{"compound": "ZnCa3O4", "space_group": "No. 65", "system": "uniaxially strained by -2.4% along [001]", "method": "r²SCAN+D3(BJ)-ATM", "lowest ω_opt(Γ) (< 0 if imaginary) [cm^-1]": -65.86, "mean electronic dielectric constant ε∞": 3.857, "directionally averaged long-wavelength refractive index": 1.964}
{"compound": "LaBa2AsO6", "space_group": "No. 12", "method": "SG4", "remark": "doubtful", "CBM effective mass [m₀]": 0.58}
{"compound": "CuGaS2", "space_group": "R-3m", "method": "AFQMC", "energy of cohesion [eV/atom]": 3.699}
{"compound": "TiHf3CN3", "space_group": "No. 47", "method": "GGA-PBEsol", "Debye temperature ΘD from the average sound velocity [K]": 582.2}